First-principles data

a shorted capacitor of polar (Pca21) Hf0.5Zr0.5O2 (001) between Mo(110) electrodes, 8 cation planes thick, ordered alloy, bcc Mo strained to fit the film, single domain, polarization counted from cubic fluorite, with Si in place of all the outermost cations at its top interface, polarized away from the top interface
functional: TASK on r2SCAN+rVV10 geometries
remark: the same calculation in HSE06 missed its lab check
electron barrier (interface that the polarization points away from): 1.77 eV
electron barrier (interface that the polarization points toward): 1.79 eV
hole barrier (interface that the polarization points away from): 3.61 eV
hole barrier (interface that the polarization points toward): 3.59 eV

abstraction reaction GeCl4 + SiH3 → GeCl3 + SiH3Cl in the gas phase
functional: ωB97X-D3(BJ)
reaction entropy at 298 K and 1 bar: 21.2 J/(mol K)
zero-point contribution to the reaction enthalpy: 8.1 kJ/mol

Si, complex formed by the fluorine interstitial and the oxygen interstitial (F_i–O_i), charge -1, atom: Si with 1 O at 1.65 Å, 1 F at 1.84 Å and 3 Si at 2.34 to 2.42 Å, 1.7 Å from the defect
functional: PBEsol ΔSCF on r2SCAN geometries
remark: such values missed their lab check; one k-point can split like atoms by about 0.3 eV; the frozen core may make Si's shifts 10 to 20% too large
core-level Si 2p binding-energy shift (relative to the perfect crystal): 0.36 eV

alpha-quartz O2Si, complex formed by carbon replacing silicon and an oxygen interstitial (C_Si–O_i), q = +1, point group C1
functional: r2SCAN
mean distance from C to 3 O neighbours (for the defect's C): 1.283 Å
bond length O-O (at the defect): 1.340 Å
net spin moment: 1 μB

•Si≡Si3 defect near the Si2N2O/Si(001) interface, 1.0 Å into the Si from interface 2, total charge 0, reaction: Si• + HF → Si-F + H
functional: HSE06
remark: one path at one site in one model; a route with other bond changes is lower; the released atom ends up bonded, not free; an end point may not be fully relaxed; not checked against measurements
forward barrier: 1.07 eV
reverse barrier: 1.52 eV

Si2Cl6 on O-precovered Mo(110) (half monolayer, threefold hollows, 2×1 periodicity), coverage 0.89 per nm², reacted: split into Si2Cl4 (on O) and 2 × Cl (on Mo), 2 Si-Cl bonds opened
functional: rev-vdW-DF2
remark: not checked against measurements; other products may be lower
reactive adsorption energy from the gas (negative if exothermic): -2.90 eV

clean α-Al2O3(0001) surface, surface O atom (bonded to 2 Al, and to Mo of the adsorbate; 0.1 Å below the adsorbate-free surface's top heavy atom) beside the adsorbed product of the step MoCl5 → MoCl4* + Cl*, coverage = 0.73/nm2
functional: HSE06 ΔSCF on r2SCAN+rVV10 geometries
remark: its lab check passed, but had no case like this; the product may have lower forms
core-level O 1s binding energy (from the vacuum level of the adsorbate-free surface, calibrated to one measured line): 535.65 eV
core-level O 1s binding-energy shift (relative to the substrate's own line): 0.41 eV

Σ15 (5-12)[11-2] symmetric tilt grain boundary in bcc Fe
functional: r2SCAN
remark: this method missed its lab check; r2SCAN probably overstates its magnetism
grain boundary energy: 1.393 J/m²
excess volume per area: 0.38 Å